CdK6Te4 (P63mc)
functional: r2SCAN+rVV10
crystal density: 3.29 g/cm³
energy above the convex hull of competing phases: -29 meV per atom
atomisation energy per atom: 2.69 eV per atom

HfFe6Ge4Si2 (P6/mmm)
functional: r2SCAN meta-GGA
crystal density: 8.23 g/cm³
energy above the convex hull of competing phases: -7 meV per atom
atomisation energy per atom: 4.81 eV per atom
D(E_F): 0.30 per eV per atom

In31MnO32 (I4mm)
functional: HSEsol
crystal density: 6.09 g/cm³
energy above the convex hull of competing phases: 26 meV per atom

InBiTe (P-3m1)
functional: r2SCAN meta-GGA
crystal density: 6.55 g/cm³
energy above the convex hull of competing phases: 27 meV per atom
atomisation energy per atom: 2.61 eV per atom
D(E_F): 0.01 per eV per atom

Zn7CaO8 (Cm)
functional: HSE06 hybrid DFT
crystal density: 5.18 g/cm³
energy above the convex hull of competing phases: 42 meV per atom

HfZr32Te31 (Cm)
functional: r2SCAN meta-GGA
crystal density: 7.38 g/cm³
energy above the convex hull of competing phases: 72 meV per atom
atomisation energy per atom: 4.98 eV per atom
D(E_F): 0.40 per eV per atom

YBO3 (Pnma)
functional: r2SCAN meta-GGA
crystal density: 4.09 g/cm³
energy above the convex hull of competing phases: 44 meV per atom
atomisation energy per atom: 7.10 eV per atom

Cu2HgIn2S5 (C2221)
functional: r2SCAN meta-GGA
crystal density: 5.40 g/cm³
energy above the convex hull of competing phases: 7 meV per atom
atomisation energy per atom: 3.32 eV per atom

defect chalcopyrite Al2HgSe4
functional: r2SCAN+rVV10
crystal density: 5.30 g/cm³
energy above the convex hull of competing phases: -29 meV per atom
atomisation energy per atom: 3.53 eV per atom
expt.: Al2HgSe4 (spinel, Fd-3m): density 6.06 g/cm³ (metastable high-pressure phase, X-ray density)

GaAg2TlSe4 (I-4)
functional: r2SCAN meta-GGA
crystal density: 6.19 g/cm³
energy above the convex hull of competing phases: 9 meV per atom
atomisation energy per atom: 2.99 eV per atom

PtHfSi (F-43m)
functional: r2SCAN meta-GGA
crystal density: 11.92 g/cm³
energy above the convex hull of competing phases: 54 meV per atom
atomisation energy per atom: 6.68 eV per atom

Ta44PdB90 (C2/m)
functional: r2SCAN meta-GGA
crystal density: 12.19 g/cm³
atomisation energy per atom: 7.41 eV per atom
D(E_F): 0.30 per eV per atom

PbZnSiO4 (Pna21)
functional: r2SCAN meta-GGA
crystal density: 6.12 g/cm³
energy above the convex hull of competing phases: -7 meV per atom
atomisation energy per atom: 5.08 eV per atom
expt.: density 5.9 g/cm³ (larsenite, printed as specific gravity)

GaIrMg (Pnma)
functional: r2SCAN meta-GGA
crystal density: 9.68 g/cm³
energy above the convex hull of competing phases: 25 meV per atom
atomisation energy per atom: 4.39 eV per atom
D(E_F): 0.37 per eV per atom

BaPd2Al3 (Cmcm)
functional: r2SCAN+rVV10
crystal density: 5.96 g/cm³
energy above the convex hull of competing phases: -6 meV per atom
atomisation energy per atom: 4.46 eV per atom
D(E_F): 0.39 per eV per atom

TiCs2Te3O12 (R-3m)
functional: r2SCAN meta-GGA
crystal density: 5.59 g/cm³
energy above the convex hull of competing phases: -104 meV per atom
atomisation energy per atom: 4.33 eV per atom

CrCoGe (P63/mmc)
functional: r2SCAN meta-GGA
crystal density: 8.14 g/cm³
energy above the convex hull of competing phases: 41 meV per atom
atomisation energy per atom: 4.11 eV per atom
D(E_F): 0.73 per eV per atom

α-V2CoO6 (C2/m)
functional: r2SCAN meta-GGA
crystal density: 4.23 g/cm³
energy above the convex hull of competing phases: 6 meV per atom
atomisation energy per atom: 5.70 eV per atom

PtBi2 (P31m)
functional: r2SCAN+D4
crystal density: 12.96 g/cm³
energy above the convex hull of competing phases: 56 meV per atom
D(E_F): 0.31 per eV per atom
expt.: PtBi2 (pyrite, Pa-3): density 13.526 g/cm³ (298 K)

Mo6Gd3SbO24 (P1)
functional: r2SCAN meta-GGA
crystal density: 5.44 g/cm³
energy above the convex hull of competing phases: 17 meV per atom
atomisation energy per atom: 5.91 eV per atom

Al10Fe2Ce (Cmcm)
functional: r2SCAN meta-GGA
crystal density: 4.27 g/cm³
energy above the convex hull of competing phases: -5 meV per atom
atomisation energy per atom: 4.09 eV per atom
D(E_F): 0.25 per eV per atom

Cu4CaAs3 (P4/mmm)
functional: r2SCAN meta-GGA
crystal density: 6.46 g/cm³
energy above the convex hull of competing phases: 18 meV per atom
atomisation energy per atom: 3.64 eV per atom
D(E_F): 0.26 per eV per atom

Al7W8TcO32 (Cm)
functional: r2SCANh
crystal density: 7.88 g/cm³
energy above the convex hull of competing phases: 14 meV per atom

Sc4SbTe4 (I4/m)
functional: r2SCAN+rVV10
crystal density: 5.44 g/cm³
energy above the convex hull of competing phases: 79 meV per atom
atomisation energy per atom: 4.60 eV per atom
D(E_F): 0.33 per eV per atom